OH-terminated monoclinic HfO₂(-111) (2.3 terminal and 2.3 bridging OH nm⁻²), reaction O-H* + RuCp2 → O-Ru(C5H5)* + CpH (RuCp2 = bis(cyclopentadienyl)ruthenium), cell footprint 1.31 nm²; ωB97M-V//r2SCAN+rVV10 (remark: r2SCAN+rVV10 missed its lab check on barriers; the reference surface relaxed to a lower form); activation barrier from the adsorbed state 2.28 eV; saddle-point energy relative to the isolated reactants 1.36 eV